Compound & Case & Theory & Remark & ⁶⁷Zn quadrupolar coupling constant C_Q [MHz] \\
\hline
amorphous form of InGaZnO$_{4}$ & Zn atom (bonded to 4 O; to 5 O without the defect; 2.85 Å from the defect) at interstitial H (charge -1; as a hydroxyl; nearest metals In at 2.4 Å, Zn at 2.5 Å, Ga at 2.6 Å, Zn at 2.9 Å and In at 3.0 Å) & LAK on r²SCAN geometries & such values missed their lab check; a learned potential made the glass; the structure isn't a minimum in HSE06; it may ionize in a larger cell; metals trap two of the electrons, and in HSE06 such forms are almost never as stable as charge +1 & 20.6 \\